Calculated properties

the gas-phase dissociative ionization e⁻ + ZnCl2 → ZnCl⁺ + Cl + 2 e⁻ by ωB97M-V//ωB97X-D3(BJ) (remark: not checked against measurements) → 0 K thermochemical threshold energy 13.28 eV
electron attachment to an isolated TiF3(OH) molecule with dissociation into neutral TiF3 and the OH⁻ anion by CCSD(T)//ωB97X-D3(BJ) (remark: not checked against measurements) → 0 K thermochemical threshold energy 2.88 eV
the gas-phase dissociative electron attachment e⁻ + VCl3I → VCl2I + Cl⁻ by PBE0-D3(BJ)//ωB97X-D3(BJ) (remark: not checked against measurements) → 0 K thermochemical threshold energy -0.45 eV
gas-phase dissociative ionization e⁻ + CF2=C=CF2 → C3F3 + F⁺ + 2 e⁻, parent molecule: tetrafluoroallene by CCSD(T)//ωB97X-D3(BJ) → 0 K thermochemical threshold energy 22.38 eV
gas-phase dipolar dissociation e⁻ + PbCl → Pb⁺ + Cl⁻ + e⁻ by r²SCAN-D4//ωB97X-D3(BJ) (remark: not checked against measurements) → 0 K thermochemical threshold energy 6.89 eV
gas-phase ion-pair formation e⁻ + RuCpEt → RuCp⁺ + C2H5⁻ + e⁻ by ωB97M-V//ωB97X-D3(BJ) (remark: not checked against measurements) → 0 K thermochemical threshold energy 9.03 eV
reaction BHCl(g) + e⁻ → BH(g) + Cl⁻(g) by ωB97M-V//ωB97X-D3(BJ) (remark: not checked against measurements) → 0 K thermochemical threshold energy 0.81 eV
gas-phase dissociative ionization e⁻ + Hf(NHMe)4 → Hf(NHMe)3⁺ + NHMe + 2 e⁻ by r²SCAN-D4//ωB97X-D3(BJ) (remark: not checked against measurements) → 0 K thermochemical threshold energy 9.48 eV
the gas-phase ion-pair formation e⁻ + IrCp(CO)(N2) → IrCp(CO)⁻ + N2⁺ + e⁻ by B2GP-PLYP-D3(BJ)//ωB97X-D3(BJ) (remark: not checked against measurements) → 0 K thermochemical threshold energy 15.40 eV
gas-phase dissociative electron attachment e⁻ + Ge(OH)(acac) → Ge(OH) + acac⁻, acac: acetylacetonato by B2GP-PLYP-D3(BJ)//ωB97X-D3(BJ) (remark: not checked against measurements) → 0 K thermochemical threshold energy 1.40 eV
polar dissociation of an isolated CF2=CH molecule to C2HF⁺ and F⁻ by electron impact, parent molecule: 2,2-difluorovinyl radical by CCSD(T)//ωB97X-D3(BJ) (remark: not checked against measurements) → 0 K thermochemical threshold energy 10.49 eV
gas-phase ion-pair formation e⁻ + SiMe2I2 → SiMeI2⁺ + CH3⁻ + e⁻ by ωB97M-V//ωB97X-D3(BJ) (remark: not checked against measurements) → 0 K thermochemical threshold energy 10.70 eV
gas-phase ion-pair formation e⁻ + Ta(O)Me3 → Ta(O)Me2⁺ + CH3⁻ + e⁻ by ωB97M-V//ωB97X-D3(BJ) (remark: not checked against measurements) → 0 K thermochemical threshold energy 10.80 eV
reaction TaCl5(CO)(g) + e⁻ → TaCl5⁻(g) + CO(g) by ωB97M-V//ωB97X-D3(BJ) (remark: not checked against measurements; far from the other functionals) → 0 K thermochemical threshold energy -2.37 eV
gas-phase electron-impact dissociative ionization ZnClBr + e⁻ → Br⁺ + ZnCl + 2e⁻ by ωB97M-V//ωB97X-D3(BJ) (remark: not checked against measurements) → 0 K thermochemical threshold energy 15.51 eV
gas-phase electron-impact dissociative ionization RuOCl3 + e⁻ → O⁺ + RuCl3 + 2e⁻ by PBE0-D3(BJ)//ωB97X-D3(BJ) (remark: not checked against measurements) → 0 K thermochemical threshold energy 17.83 eV